Simulation summary

hexagonal Sc4Al3 in P6/mmm; r²SCAN; resistivity times mean free path along worst axis 11.8 ×10⁻¹⁶ Ω m²; spin polarisation of current -12 %
YScRuPt in F-43m; r²SCAN; electrons per atom (filled shells, Pt 5d) 8.9; band centre from the Fermi level (filled shells, Pt 5d) -3.95 eV
monoclinic SrCu3Sb2 in C2/m; r²SCAN; resistivity times mean free path along worst axis 67.2 ×10⁻¹⁶ Ω m²
monoclinic W2Ni5Pt5 in C2/m; r²SCAN; colour CIELAB (L*) 85; colour CIELAB (a*) -1; colour CIELAB (b*) 1; colour CIELAB (C*) 1
C14 YMg2; r²SCAN; shear modulus 27.3 GPa; Young's modulus 68.1 GPa; Poisson ratio 0.25; density 2.92 g/cm³; hydrostatic bulk modulus 44.8 GPa; universal anisotropy index 0.16
CsRb2HfBr8 in P2/m; r2SCAN+rVV10; volume 34 Å³ per atom
cubic HfZrW4 in F-43m; r²SCAN; computed band gap 0.0 eV
triclinic C16H14N2S3 in P-1; r2SCAN+rVV10; energy above hull 214 meV/atom; cohesive energy 4.96 eV/atom; density 1.49 g/cm³
cubic HfAgAuIn in F-43m; r²SCAN; states at Fermi level with spin-orbit coupling 0.32 per eV per atom
tetragonal Ra2SrSc2O6 in I4/mmm; r²SCAN; distance to the next valence band 0.12 eV
rhombohedral La6OsO12 in R-3; r²SCAN; computed band gap 0.3 eV
orthorhombic CaPdZn in Pnma; r²SCAN; plasma frequency 4.80 eV; rms Fermi velocity 7.06 ×10⁵ m/s; resistivity times mean free path 15.7 ×10⁻¹⁶ Ω m²; lowest plasma frequency 4.46 eV; highest plasma frequency 5.33 eV; resistivity times mean free path along best axis 12.5 ×10⁻¹⁶ Ω m²
monoclinic BeSn2F6 in C2/c; r2SCAN+rVV10; mean Bader charge (Be) 1.79 e; mean Bader charge (Sn) 1.63 e; mean Bader charge (F) -0.84 e
monoclinic LaCuS2 in P2_1/c; r²SCAN; band centre from the valence band top (filled shells, S 3p) -3.11 eV
Ge3TeSe2 in P21/m; r2SCAN+rVV10; distance to the next valence band 0.36 eV
tetragonal Ti5In2Sb in I4/mmm; r²SCAN; elastic constant (C11) 170 GPa; elastic constant (C12) 103 GPa; elastic constant (C13) 82.4 GPa; elastic constant (C33) 177 GPa; elastic constant (C44) 93.7 GPa; elastic constant (C66) 91.4 GPa